Relaxed structures from a DFT study of the Cd vacancy at the Te core of the 30° Shockley partial in CdTe (F-43m)

They can include metastable forms and reference structures, such as a clean host or a free molecule. Learned potentials proposed many of the starting structures, and made any amorphous part.

The defect in the dipole's cell (Cd287Te288, charge -2), relaxed in r2SCAN:
575
Lattice="24.8616 -22.7179 1.0841 23.4425 22.7179 -1.3517 0 0 18.5481" pbc="T T T"
Cd 33.181 11.872 -0.667
Te 30.521 10.882 -0.552
Cd 17.071 11.736 -0.555
Te 17.123 14.612 -0.553
Te 27.888 7.084 -0.456
Cd 22.469 7.991 -0.45
Cd 30.541 8.06 -0.53
Te 22.478 10.841 -0.49
Cd 25.149 11.8 -0.49
Te 25.178 14.639 -0.465
Cd 19.811 15.546 -0.475
Cd 27.856 15.621 -0.507
Cd 27.952 4.254 -0.358
Te 19.882 18.402 -0.393
Te 27.911 18.447 -0.423
Cd 22.582 19.369 -0.375
Te 30.878 -0.513 -0.128
Cd 17.409 0.422 -0.057
Cd 25.509 0.466 -0.133
Cd 33.486 0.511 -0.129
Te 20.353 -4.252 0.133
Cd 31.102 -3.357 0.11
Cd 23.008 -3.308 0.065
Te 36.62 -4.215 0.204
Te 17.767 -8.038 0.345
Cd 36.6 -7.111 0.322
Cd 15.027 -3.228 0.376
Cd 12.419 -7.063 0.616
Cd 39.331 -3.396 0.605
Te 9.741 -8.04 0.731
Te 12.385 -4.281 0.674
Cd 7.158 -3.254 0.843
Te 39.591 -0.511 0.907
Te 47.589 -0.504 0.853
Cd 44.948 0.463 0.914
Te 7.257 -0.438 0.957
Cd 4.63 0.505 1.086
Cd 7.661 4.192 1.183
Te 4.884 3.332 1.312
Cd 39.955 4.374 1.321
Te 7.684 7.078 1.427
Te 39.933 7.175 1.405
Cd 10.44 7.945 1.439
Te 13.128 3.196 1.509
Cd 37.234 0.753 1.567
Te 37.252 3.509 1.636
Cd 34.539 8.131 1.626
Te 34.536 10.936 1.643
Cd 13.065 11.762 1.629
Te 15.751 7.01 1.707
Cd 15.721 4.106 1.828
Te 31.903 7.112 1.786
Cd 18.399 7.951 1.812
Te 18.443 10.824 1.769
Te 26.507 10.864 1.827
Cd 21.115 11.765 1.825
Cd 29.174 11.837 1.771
Te 21.157 14.62 1.843
Te 29.187 14.662 1.804
Te 21.262 3.302 1.935
Cd 31.935 4.293 1.868
Te 23.859 7.077 1.874
Cd 26.521 8.028 1.86
Cd 23.839 15.579 1.856
Te 23.902 18.421 1.938
Cd 26.594 19.405 1.9
Cd 13.644 0.479 2.038
Te 29.312 3.29 1.968
Cd 23.917 4.236 1.969
Te 26.875 -0.494 2.195
Te 34.871 -0.507 2.201
Cd 21.488 0.475 2.181
Cd 29.519 0.464 2.175
Te 18.86 -0.481 2.255
Cd 24.407 -18.45 2.435
Te 24.381 -4.258 2.387
Te 32.495 -4.272 2.443
Cd 27.048 -3.329 2.376
Te 21.713 -19.425 2.511
Te 24.48 -15.612 2.522
Cd 27.183 -14.672 2.486
Te 27.184 -11.822 2.52
Cd 29.882 -10.904 2.531
Te 21.785 -8.03 2.543
Te 29.854 -8.044 2.495
Cd 24.457 -7.092 2.484
Cd 32.544 -7.143 2.55
Cd 35.185 -3.383 2.487
Cd 18.997 -3.294 2.455
Cd 19.183 -14.619 2.618
Te 35.244 -11.877 2.622
Cd 21.83 -10.857 2.565
Te 16.37 -4.292 2.644
Te 19.15 -11.803 2.665
Te 37.946 -8.063 2.655
Cd 16.423 -7.093 2.675
Cd 13.776 -10.849 2.846
Cd 40.641 -7.172 2.846
Te 13.757 -8.046 2.914
Te 40.699 -4.296 2.922
Cd 43.416 -3.377 3.011
Cd 11.139 -3.248 3.024
Cd 8.419 -7.063 3.055
Te 8.452 -4.253 3.145
Te 43.592 -0.524 3.222
Cd 40.985 0.507 3.231
Te 11.213 -0.462 3.323
Cd 8.614 0.568 3.253
Te 3.272 -0.476 3.393
Cd 0.631 0.478 3.447
Te 41.184 3.312 3.623
Te 8.977 3.369 3.605
Cd 38.594 8.118 3.737
Cd 11.819 4.125 3.768
Te 11.694 7.023 3.866
Te 35.906 7.21 3.935
Cd 35.856 4.417 3.968
Cd 14.383 7.906 4.012
Te 14.404 10.808 3.967
Cd 33.183 11.879 3.97
Te 19.815 7.07 4.146
Cd 30.542 8.063 4.106
Te 22.481 10.85 4.148
Te 30.524 10.886 4.084
Cd 17.077 11.741 4.08
Cd 25.154 11.804 4.147
Te 17.124 14.614 4.085
Cd 27.859 15.621 4.129
Te 17.244 3.277 4.174
Te 33.287 3.317 4.195
Te 27.889 7.087 4.18
Cd 22.482 8.002 4.189
Te 25.179 14.643 4.172
Cd 19.813 15.546 4.163
Te 19.883 18.401 4.245
Te 27.909 18.449 4.21
Te 25.305 3.297 4.3
Cd 19.891 4.22 4.259
Cd 27.952 4.255 4.277
Cd 22.582 19.369 4.263
Te 14.915 -0.505 4.527
Te 22.871 -0.482 4.507
Te 30.876 -0.511 4.509
Cd 25.514 0.468 4.501
Cd 33.486 0.511 4.508
Cd 17.527 0.474 4.596
Te 25.715 -19.406 4.748
Cd 28.43 -18.451 4.711
Te 28.422 -4.267 4.705
Cd 31.1 -3.354 4.746
Cd 23.017 -3.31 4.702
Cd 20.432 -18.438 4.836
Te 28.501 -15.603 4.807
Cd 23.164 -14.653 4.843
Cd 31.226 -14.703 4.809
Cd 25.844 -10.88 4.834
Te 25.809 -8.037 4.806
Cd 28.49 -7.115 4.805
Te 20.365 -4.26 4.773
Te 36.619 -4.219 4.841
Te 20.476 -15.61 4.929
Te 23.158 -11.818 4.88
Te 31.217 -11.834 4.857
Cd 33.922 -10.941 4.935
Te 33.915 -8.056 4.878
Cd 20.434 -7.08 4.866
Cd 17.809 -10.859 4.993
Te 17.774 -8.047 4.989
Cd 36.599 -7.115 4.956
Cd 15.029 -3.268 4.962
Te 15.127 -11.792 5.153
Cd 39.33 -3.398 5.241
Cd 12.425 -7.077 5.25
Te 12.397 -4.281 5.343
Te 9.741 -8.03 5.369
Cd 7.156 -3.267 5.471
Te 39.591 -0.513 5.543
Te 47.586 -0.504 5.49
Te 7.265 -0.442 5.581
Cd 44.945 0.463 5.552
Cd 4.63 0.504 5.715
Cd 12.486 0.322 5.827
Te 4.897 3.335 5.945
Cd 7.654 4.233 5.935
Cd 39.954 4.373 5.956
Te 39.934 7.174 6.041
Te 7.665 7.096 6.072
Cd 37.234 0.752 6.203
Te 13.031 3.176 6.194
Cd 10.404 7.922 6.204
Te 37.252 3.508 6.273
Cd 34.539 8.134 6.263
Te 34.537 10.94 6.279
Cd 13.064 11.762 6.27
Cd 15.736 4.051 6.447
Te 15.732 6.959 6.367
Te 31.903 7.115 6.422
Te 18.43 10.803 6.407
Cd 29.175 11.835 6.408
Te 29.183 14.659 6.442
Cd 31.933 4.295 6.505
Te 23.863 7.079 6.513
Cd 18.392 7.928 6.455
Cd 26.526 8.03 6.498
Te 26.507 10.864 6.465
Cd 21.105 11.754 6.463
Te 21.153 14.61 6.481
Cd 23.836 15.575 6.494
Cd 26.596 19.403 6.539
Te 21.288 3.297 6.595
Te 29.311 3.292 6.605
Cd 23.94 4.239 6.616
Te 23.903 18.418 6.575
Te 26.874 -0.492 6.832
Te 34.871 -0.508 6.838
Cd 21.517 0.467 6.819
Cd 29.518 0.465 6.813
Te 18.888 -0.484 6.91
Te 24.382 -4.257 7.028
Cd 27.049 -3.328 7.015
Te 21.713 -19.425 7.146
Cd 24.407 -18.449 7.069
Cd 27.174 -14.665 7.122
Te 29.852 -8.042 7.129
Cd 24.457 -7.092 7.122
Te 32.495 -4.27 7.078
Cd 35.186 -3.384 7.124
Cd 18.99 -3.306 7.082
Te 24.476 -15.611 7.157
Te 27.179 -11.818 7.155
Cd 21.83 -10.855 7.203
Cd 29.874 -10.899 7.166
Te 21.785 -8.029 7.185
Cd 32.542 -7.139 7.182
Cd 19.183 -14.619 7.257
Te 35.247 -11.898 7.268
Te 19.152 -11.804 7.305
Te 37.943 -8.067 7.292
Cd 16.424 -7.074 7.305
Te 16.358 -4.276 7.277
Cd 13.777 -10.842 7.483
Cd 40.639 -7.174 7.483
Te 13.76 -8.039 7.555
Te 40.697 -4.298 7.559
Cd 43.413 -3.378 7.647
Cd 8.413 -7.067 7.698
Cd 11.092 -3.211 7.66
Te 8.428 -4.258 7.786
Te 43.59 -0.525 7.859
Cd 8.65 0.439 7.908
Cd 40.982 0.507 7.868
Te 3.278 -0.475 8.025
Cd 0.634 0.478 8.081
Te 11.237 -0.488 8.163
Te 8.929 3.29 8.292
Te 41.182 3.311 8.259
Cd 38.595 8.117 8.373
Cd 11.711 4.023 8.539
Te 11.703 6.947 8.549
Cd 35.856 4.417 8.604
Te 35.907 7.21 8.571
Te 14.397 10.802 8.605
Cd 33.183 11.877 8.608
Cd 14.377 7.91 8.672
Cd 30.542 8.063 8.745
Te 30.523 10.885 8.722
Cd 17.076 11.736 8.719
Te 17.12 14.609 8.721
Te 17.201 3.227 8.807
Te 33.287 3.317 8.831
Te 19.807 7.053 8.785
Te 27.889 7.087 8.819
Cd 22.476 7.992 8.824
Te 22.477 10.841 8.784
Cd 25.149 11.799 8.784
Te 25.177 14.639 8.809
Cd 19.81 15.543 8.799
Cd 27.856 15.618 8.768
Te 25.311 3.296 8.948
Cd 19.844 4.199 8.883
Cd 27.957 4.256 8.919
Te 19.88 18.399 8.88
Te 27.905 18.446 8.85
Cd 22.579 19.368 8.898
Te 14.858 -0.556 8.997
Te 30.878 -0.512 9.145
Cd 25.519 0.466 9.143
Cd 33.486 0.511 9.144
Te 22.875 -0.482 9.155
Cd 17.439 0.379 9.236
Cd 28.43 -18.451 9.346
Te 28.424 -4.268 9.342
Cd 23.014 -3.312 9.341
Te 25.716 -19.406 9.38
Te 28.491 -15.602 9.441
Te 25.81 -8.036 9.443
Cd 28.492 -7.115 9.443
Te 20.359 -4.255 9.411
Cd 31.102 -3.356 9.384
Cd 20.429 -18.439 9.471
Cd 23.163 -14.652 9.482
Cd 31.203 -14.684 9.469
Te 23.158 -11.818 9.518
Te 31.213 -11.821 9.492
Cd 25.843 -10.878 9.475
Te 33.913 -8.048 9.512
Cd 20.431 -7.075 9.506
Te 36.62 -4.219 9.478
Te 20.476 -15.612 9.566
Cd 17.808 -10.85 9.63
Cd 33.919 -10.927 9.57
Te 17.769 -8.038 9.624
Cd 36.6 -7.115 9.596
Cd 15.043 -3.241 9.643
Te 15.129 -11.793 9.787
Cd 12.421 -7.063 9.892
Cd 39.33 -3.398 9.879
Te 9.742 -8.033 10.006
Te 12.395 -4.276 9.969
Cd 7.149 -3.266 10.127
Te 47.586 -0.504 10.123
Te 39.591 -0.513 10.181
Cd 44.945 0.462 10.187
Te 7.247 -0.442 10.25
Cd 4.615 0.503 10.361
Te 4.875 3.335 10.585
Cd 7.622 4.243 10.619
Cd 39.954 4.374 10.594
Te 7.657 7.106 10.708
Te 39.933 7.174 10.678
Cd 37.234 0.752 10.841
Te 13.109 3.185 10.912
Te 37.252 3.508 10.91
Cd 10.391 7.948 10.856
Cd 34.54 8.131 10.9
Te 34.537 10.937 10.916
Cd 13.068 11.758 10.922
Te 15.75 7.026 11.019
Te 18.437 10.823 11.047
Cd 29.174 11.837 11.046
Cd 15.769 4.148 11.085
Cd 31.937 4.294 11.143
Te 31.904 7.113 11.059
Cd 18.42 7.955 11.099
Cd 26.52 8.028 11.135
Te 26.506 10.863 11.101
Cd 21.113 11.763 11.101
Te 21.154 14.617 11.118
Te 29.187 14.662 11.079
Cd 23.837 15.577 11.131
Te 21.261 3.301 11.227
Te 29.315 3.29 11.244
Cd 23.918 4.236 11.25
Te 23.857 7.077 11.151
Te 23.897 18.419 11.211
Cd 26.588 19.404 11.177
Cd 13.56 0.323 11.287
Te 18.875 -0.487 11.546
Te 26.878 -0.494 11.472
Te 34.871 -0.508 11.474
Cd 21.503 0.474 11.457
Cd 29.522 0.464 11.45
Cd 24.402 -18.448 11.7
Te 24.384 -4.26 11.664
Te 32.495 -4.272 11.716
Cd 19.002 -3.304 11.736
Cd 27.05 -3.33 11.652
Te 21.71 -19.426 11.78
Te 24.476 -15.61 11.794
Cd 27.175 -14.663 11.767
Te 27.18 -11.816 11.793
Cd 21.83 -10.857 11.841
Cd 29.876 -10.898 11.812
Te 21.786 -8.031 11.82
Te 29.853 -8.04 11.768
Cd 24.458 -7.094 11.761
Cd 32.544 -7.142 11.825
Cd 35.185 -3.383 11.761
Cd 19.182 -14.619 11.893
Te 35.244 -11.881 11.896
Te 19.151 -11.803 11.94
Te 37.944 -8.068 11.929
Te 16.368 -4.282 11.928
Cd 16.424 -7.084 11.952
Cd 13.779 -10.852 12.118
Cd 40.64 -7.175 12.123
Te 13.761 -8.049 12.185
Te 40.698 -4.299 12.196
Cd 8.418 -7.062 12.335
Cd 43.415 -3.378 12.286
Cd 11.128 -3.239 12.317
Te 8.446 -4.253 12.426
Te 43.593 -0.525 12.496
Cd 40.985 0.507 12.505
Cd 8.596 0.571 12.558
Te 3.266 -0.478 12.667
Te 11.195 -0.461 12.675
Cd 0.626 0.477 12.72
Te 41.184 3.312 12.896
Te 8.952 3.366 12.94
Cd 38.595 8.117 13.011
Cd 35.858 4.416 13.242
Te 11.686 7.019 13.191
Te 35.907 7.209 13.208
Cd 33.182 11.874 13.244
Cd 11.794 4.109 13.261
Te 14.401 10.81 13.252
Te 19.808 7.068 13.433
Cd 14.372 7.91 13.356
Cd 30.541 8.06 13.38
Te 22.478 10.846 13.422
Te 30.522 10.883 13.358
Cd 17.075 11.741 13.366
Cd 25.15 11.802 13.422
Te 17.123 14.614 13.36
Te 25.176 14.64 13.446
Cd 19.813 15.545 13.439
Cd 27.855 15.621 13.404
Te 17.191 3.285 13.455
Te 33.289 3.316 13.469
Cd 19.849 4.217 13.535
Te 27.888 7.085 13.454
Cd 22.476 7.998 13.466
Te 19.882 18.401 13.519
Te 27.903 18.447 13.484
Cd 22.581 19.368 13.539
Te 25.306 3.295 13.577
Cd 27.952 4.254 13.552
Te 14.891 -0.489 13.8
Te 22.873 -0.483 13.786
Te 30.878 -0.512 13.784
Cd 25.516 0.467 13.777
Cd 33.487 0.511 13.783
Cd 17.502 0.478 13.863
Te 25.698 -19.406 14.014
Cd 28.405 -18.444 13.986
Te 28.423 -4.268 13.981
Cd 31.101 -3.355 14.02
Cd 23.018 -3.311 13.978
Cd 20.432 -18.439 14.109
Te 28.499 -15.597 14.079
Cd 23.164 -14.654 14.121
Cd 31.223 -14.693 14.138
Te 31.216 -11.825 14.13
Cd 25.845 -10.88 14.115
Te 25.81 -8.038 14.082
Cd 20.434 -7.081 14.143
Cd 28.491 -7.116 14.083
Te 20.367 -4.261 14.055
Te 36.62 -4.218 14.114
Te 20.476 -15.611 14.203
Te 23.159 -11.819 14.156
Cd 33.925 -10.942 14.224
Te 33.916 -8.057 14.15
Cd 36.599 -7.114 14.233
Cd 15.015 -3.251 14.249
Cd 17.808 -10.857 14.268
Te 17.774 -8.046 14.263
Te 15.127 -11.794 14.427
Cd 12.426 -7.089 14.523
Cd 39.33 -3.397 14.515
Te 9.741 -8.037 14.643
Te 12.397 -4.297 14.613
Cd 7.148 -3.256 14.755
Te 39.592 -0.512 14.817
Te 47.587 -0.504 14.766
Cd 44.946 0.462 14.826
Te 7.262 -0.442 14.88
Cd 4.633 0.501 14.992
Cd 12.552 0.503 15.183
Te 4.849 3.331 15.209
Cd 39.957 4.373 15.231
Cd 7.608 4.19 15.333
Te 7.687 7.084 15.347
Te 39.934 7.174 15.316
Cd 37.235 0.753 15.478
Te 37.254 3.508 15.548
Cd 34.539 8.131 15.537
Cd 10.45 7.904 15.616
Te 34.537 10.936 15.553
Cd 13.056 11.765 15.563
Te 12.852 3.278 15.695
Cd 15.548 3.993 15.697
Te 15.719 6.942 15.667
Te 31.903 7.113 15.696
Cd 18.359 7.921 15.74
Te 18.431 10.8 15.684
Te 26.503 10.86 15.738
Cd 21.102 11.752 15.74
Cd 29.17 11.829 15.682
Te 29.176 14.651 15.715
Cd 31.934 4.294 15.779
Te 23.861 7.076 15.787
Cd 26.522 8.025 15.772
Te 21.153 14.609 15.756
Cd 23.835 15.575 15.769
Te 23.902 18.417 15.85
Cd 26.595 19.404 15.816
Te 21.271 3.299 15.861
Te 29.311 3.29 15.879
Cd 23.924 4.236 15.885
Te 26.874 -0.494 16.109
Te 34.872 -0.507 16.112
Cd 21.5 0.47 16.088
Cd 29.518 0.464 16.088
Te 18.873 -0.476 16.176
Cd 24.404 -18.45 16.345
Te 24.383 -4.258 16.304
Cd 27.05 -3.329 16.29
Te 21.711 -19.426 16.42
Te 24.478 -15.612 16.432
Cd 27.18 -14.671 16.407
Te 27.184 -11.821 16.431
Te 29.854 -8.043 16.405
Cd 24.458 -7.093 16.399
Te 32.496 -4.27 16.352
Cd 35.187 -3.383 16.398
Cd 18.978 -3.294 16.355
Cd 19.184 -14.62 16.531
Te 35.247 -11.902 16.543
Cd 21.831 -10.857 16.48
Cd 29.881 -10.902 16.451
Te 21.786 -8.031 16.461
Cd 32.544 -7.139 16.456
Te 19.152 -11.805 16.579
Te 37.943 -8.061 16.566
Cd 16.42 -7.066 16.576
Te 16.35 -4.271 16.554
Cd 13.777 -10.846 16.757
Te 13.76 -8.044 16.83
Cd 40.639 -7.172 16.76
Te 40.698 -4.296 16.833
Cd 43.414 -3.376 16.923
Cd 11.073 -3.196 16.906
Cd 8.406 -7.077 16.973
Te 8.419 -4.275 17.057
Te 43.592 -0.524 17.134
Cd 40.984 0.508 17.143
Cd 8.656 0.589 17.185
Te 3.278 -0.478 17.303
Te 11.203 -0.502 17.408
Cd 0.638 0.477 17.357
Te 9.082 3.346 17.511
Te 41.184 3.312 17.534
Cd 38.595 8.118 17.648
Te 11.705 6.759 17.824
Te 35.906 7.21 17.845
Cd 35.856 4.417 17.879
Cd 14.247 7.891 17.934
Te 14.402 10.799 17.878
Te 17.17 3.25 18.054
Te 33.288 3.316 18.105
Cd 19.805 4.193 18.145
Te 19.807 7.052 18.056
Te 25.306 3.295 18.215
Te 14.844 -0.555 18.285
Te 22.864 -0.48 18.426
Cd 28.423 -18.459 18.632
Te 28.425 -4.269 18.618
Te 25.706 -19.407 18.658
Cd 20.433 -18.44 18.748
Te 28.504 -15.607 18.717
Cd 31.235 -14.706 18.744
Te 25.812 -8.039 18.718
Cd 28.494 -7.117 18.718
Te 20.478 -15.612 18.841
Cd 23.167 -14.655 18.758
Te 23.161 -11.82 18.793
Te 31.221 -11.831 18.768
Cd 25.847 -10.882 18.75
Cd 33.925 -10.925 18.841
Te 33.914 -8.043 18.786
Cd 20.427 -7.072 18.779
Cd 17.807 -10.85 18.902
Te 15.128 -11.793 19.063
